dissociation of adsorbed SiCl₃CH₃ into adsorbed CH₃ and SiCl₃ on Si-terminated ZrSi₂(021) (lattice parameters c < a < b)
functional: optB88-vdW//rev-vdW-DF2
remark: not checked against measurements
reaction energy with each species adsorbed separately: -1.02 eV

CHOH_ad → HCO_ad + H_ad on Al-terminated γ-TiAl (110)
functional: optB88-vdW//rev-vdW-DF2
remark: not checked against measurements
reaction energy with each species adsorbed separately: -1.44 eV

methylated amorphous SiO₂ with 2.8 Si-CH₃/nm² and 1.4 OH/nm² (model of SiOCH), reaction Ru(C6H6)(chd) → Ru(C6H6)* + chd (with further changes of bonds; Ru(C6H6)(chd) = (benzene)(1,3-cyclohexadiene)ruthenium), 1.45 nm² cell
functional: rev-vdW-DF2//r²SCAN+rVV10
remark: not checked against measurements; one patch of a glass that a learned potential made; other bonds change too; the slab may have a lower form
ΔE_rxn (separated reactants → separated products): 1.43 eV

the reaction cyclo[CCH(O)CH2CH2CCHCH2CH]* + O* → cyclo[CCH(O)CH2CH2CCHCHCH]* + OH* on Rh(111)
functional: optB88-vdW//rev-vdW-DF2
remark: not checked against measurements
reaction energy with each species adsorbed separately: -0.31 eV

SiBrI* → SiI* + Br* on the Si-terminated tetragonal WSi₂(112) surface
functional: optB88-vdW//rev-vdW-DF2
remark: not checked against measurements
reaction energy with each species adsorbed separately: -0.32 eV

RhCl(PF₃)₂* -> Rh(PF₃)₂* + Cl* on RhSi(011) with the MnP structure, Si-terminated, in the b < a < c setting
functional: optB88-vdW//rev-vdW-DF2
remark: this method puts whole depositions too far uphill
reaction energy with each species adsorbed separately: -0.57 eV

bare Si(100)-p(2×2) buckled-dimer surface, etch step (*Si)2(*SiI)SiI → (*Si)2SiI2 + *Si (I moving from its neighbour; once the site has reacted with 1 I2), 1.18 nm² cell
functional: RPBE//r²SCAN+rVV10
remark: not checked against measurements; other bonds change too
reaction energy (to the product, at the best site found): 2.52 eV

elementary step Rh(C₂H₅)(PF₃)₂* + H* → Rh(PF₃)₂* + C₂H₆* on Al/Rh-terminated RhAl(110)
functional: optB88-vdW//rev-vdW-DF2
remark: this method puts whole depositions too far uphill
reaction energy with each species adsorbed separately: -0.81 eV

amorphous SiBCN with 8% H (modelled as Si28B24N54C8H10), reaction Si-C + NH3 → Si-NH2 + H-C of one molecule with one Si-C bond, at one 1.82 Å bond picked as typical, with the attacked Si bonded to 3 N and 1 C, and the leaving C to 2 B and 2 Si at angles of 104°, 111° and 119° to the bond
functional: r²SCAN+rVV10
remark: this method missed its lab check on reaction energies; the glass is a bond-switching model; other bonds change too; this glass's gap and easiest reactions may be those of defects
reaction energy relative to the gas-phase molecule and the pristine glass (negative = exothermic): 6.52 eV

TaF₅* + SiCl₃* -> TaF₄* + SiCl₃F* on Si-terminated TaSi₂ (10-12)
functional: RPBE//rev-vdW-DF2
remark: this method puts whole depositions too far uphill
reaction energy with each species adsorbed separately: -0.14 eV

Ru(0001) + (2×2)-O_hcp at θ = 1/4, reaction aniline → C6H7N* (in which its C bonds to the surface's O), 1.01 nm² cell
functional: RPBE//r²SCAN+rVV10
remark: not checked against measurements
E(adsorbed products) − E(separated reactants), with the surface annealed: 0.62 eV

NiAl(110) with 6.5 Cl per nm² on its terrace, etch step *NiCl + *Cl → NiCl2(g) (the Ni is an adatom, and takes Cl from the terrace), 0.92 nm² cell
functional: r²SCAN+rVV10
remark: not checked against measurements; a structure isn't fully relaxed
reaction energy with the products still adsorbed: 0.11 eV
ΔE_reaction (product adsorbed, most stable form found): -0.20 eV

bond scission of adsorbed CH₃CH(CH₃)NCHCNCH(CH₃)CH₃ that gives CH₃CH(CH₃)NCHC* and CH₃CH(CH₃)N* on the Si-terminated (111) surface of CoSi₂
functional: r²SCAN+rVV10//rev-vdW-DF2
remark: not checked against measurements
reaction energy with each species adsorbed separately: 0.54 eV

Re(0001) with a terrace F coverage of 8.6 nm⁻², etch step *ReF5 + *F → ReF6(g) (the Re is an adatom, and takes F from the terrace), 1.05 nm² cell
functional: RPBE//r²SCAN+rVV10
remark: not checked against measurements; the open-shell product is less sure
reaction energy including product desorption: 0.34 eV
product desorption energy: -1.02 eV
E_des (from the most stable adsorbed form found): -1.13 eV

reaction Mo((CH3)3CNH)(NH2)* + H* → Mo(NH2)* + (CH3)3CNH2* on Mo/N-terminated β-Mo2N(001)
functional: RPBE//rev-vdW-DF2
remark: this method puts whole depositions too far uphill; the program warned about an electronic state
reaction energy with each species adsorbed separately: 0.96 eV

H loss from BHN(C(CH₃)(NCH₃))(CH₃)* to give BN(C(CH₃)(NCH₃))(CH₃)* + H* on the Co(0001) facet
functional: r²SCAN+rVV10//rev-vdW-DF2
remark: not checked against measurements
reaction energy with each species adsorbed separately: -0.55 eV